Q: What does r2SCAN-D4//ωB97X-D3(BJ) give for the gas-phase reaction MoOF4 + Si(CH3)(OSiH3)3 → Mo(OSi(OSiH3)3)(CH3)F4 (second reactant: a molecular model of a methyl; surface modeled: a low-k organosilicate) (remark: not checked against measurements)?
A: The ΔH_rxn at 298 K is 10.7 kJ/mol.

Task: estimate the r2SCAN-D4//ωB97X-D3(BJ) result for the gas-phase silylation SiH3N(CH3)2 + SiHCl3 → CH3N(CH3)SiH2SiCl3 + H2 (remark: not checked against measurements).
Answer: ΔH_rxn at 298 K -3.5 kJ/mol

Q: What does r2SCAN-D4//PBE0-D3(BJ) give for the gas-phase reaction Ir(acac)(chd) + H2 → IrH(chd) + Hacac (acac: acetylacetonato, chd: 1,3-cyclohexadiene) (remark: not checked against measurements)?
A: The enthalpy of reaction at 298 K is 161.3 kJ/mol.

Q: What does ωB97M-V//ωB97X-D3(BJ) give for the gas-phase abstraction NbH3Cp2 + OH → NbH2Cp2 + H2O (remark: this method missed its lab check on transition metals' reaction enthalpies)?
A: The ΔH_rxn at 298 K is -240.8 kJ/mol, the reaction Gibbs free energy (T = 100 °C, p = 1 bar) is -246.0 kJ/mol, the reaction Gibbs free energy (T = 200 °C, p = 1 bar) is -247.1 kJ/mol, the reaction Gibbs free energy (T = 300 °C, p = 1 bar) is -248.2 kJ/mol and the reaction Gibbs free energy (T = 400 °C, p = 1 bar) is -249.2 kJ/mol.

Q: What does optB88-vdW//PBE0-D3(BJ) give for the gas-phase reaction CF2CO → CF2 + CO (remark: not checked against measurements)?
A: The enthalpy of reaction at 298 K is 47.9 kJ/mol.

Task: estimate the PBE0-D3(BJ) result for the gas-phase reaction CH3NHCH2CH2N(CH3)CH3 → CH3NHCHCH2 + HN(CH3)2 (remark: not checked against measurements).
Answer: enthalpy of reaction at 298 K 49.5 kJ/mol and reaction entropy at 298 K and 1 bar 179 J/(mol K)

Q: What does ωB97M(2)//PBE0-D3(BJ) give for the gas-phase reaction Hf(NiPr2)(OMe)3 → HfH(OMe)3 + iPrN=CMe2 (remark: not checked against measurements)?
A: The enthalpy of reaction at 298 K is 167.6 kJ/mol.

Task: estimate the RPBE//PBE0-D3(BJ) result for the gas-phase reaction Al(acac)I2 → Al(CH3C(O)CHC(CH2)O)I + HI (acac: acetylacetonate) (remark: not checked against measurements).
Answer: enthalpy of reaction at 298 K 247.5 kJ/mol

Task: estimate the PW6B95-D3(BJ)//ωB97X-D3(BJ) result for the gas-phase conversion of RhCl₃ to Rh(SiH₃)Cl₂ via silylation by SiH₄ with release of HCl (remark: not checked against measurements; a ground state's spin is unsure).
Answer: ΔH_rxn at 298 K -91.0 kJ/mol

Q: What does ωB97M-V//PBE0-D3(BJ) give for the gas-phase reaction Nb(NtBu)H(NEt2)2 → Nb(NtBu)(NEt2) + HNEt2 (remark: not checked against measurements; a ground state's spin is unsure)?
A: The enthalpy of reaction at 298 K is 310.0 kJ/mol, the reaction Gibbs free energy at 298 K and 1 bar is 247 kJ/mol, the reaction Gibbs free energy at 500 K and 1 bar is 203 kJ/mol and the reaction Gibbs free energy at 700 K and 1 bar is 161 kJ/mol.

Q: What does CCSD(T)//ωB97X-D3(BJ) give for the gas-phase oxygen transfer WO2Cl2 + CO → WOCl2 + CO2 (remark: the same calculation in ωB97M-V missed its lab check on transition metals' reaction enthalpies; strong spin-orbit coupling is left out)?
A: The ΔH_rxn at 298 K is 160.8 kJ/mol.

Q: What does PW6B95-D3(BJ)//ωB97X-D3(BJ) give for the gas-phase conversion of TaBr₅ to Ta(SiH₃)Br₄ via silylation by Si₂H₆ with release of SiH₃Br (remark: not checked against measurements)?
A: The ΔH_rxn at 298 K is 29.8 kJ/mol.

Task: estimate the r2SCAN-D4//ωB97X-D3(BJ) result for the gas-phase reaction HfCp2Cl2 + HOSiH2OSiH2OH → Hf(OSiH2OSiH2OH)CpCl2 + CpH (second reactant: a molecular model of a pair of neighbouring silanols; surface modeled: silica) (remark: not checked against measurements).
Answer: ΔH_rxn at 298 K -40.5 kJ/mol

Q: What does ωB97M-V//PBE0-D3(BJ) give for the gas-phase reaction PtCl2(CO)2 → PtCl(CO)2 + Cl (remark: not checked against measurements)?
A: The enthalpy of reaction at 298 K is 324.9 kJ/mol.

Task: estimate the optB88-vdW//PBE0-D3(BJ) result for the gas-phase reaction Nb(N(CH3)2)5 → Nb(N(CH3)2)4 + N(CH3)2 (remark: not checked against measurements).
Answer: enthalpy of reaction at 298 K 238.6 kJ/mol

Task: estimate the ωB97M-V//ωB97X-D3(BJ) result for the gas-phase conversion of TiCl₄ to Ti(SiCl₃)Cl₃ via silylation by SiHCl₃ with release of HCl (remark: not checked against measurements).
Answer: ΔH_rxn at 298 K 145.9 kJ/mol, reaction Gibbs free energy (T = 100 °C, p = 1 bar) 150.4 kJ/mol, reaction Gibbs free energy (T = 200 °C, p = 1 bar) 153.1 kJ/mol, reaction Gibbs free energy (T = 300 °C, p = 1 bar) 156.0 kJ/mol and reaction Gibbs free energy (T = 400 °C, p = 1 bar) 159.0 kJ/mol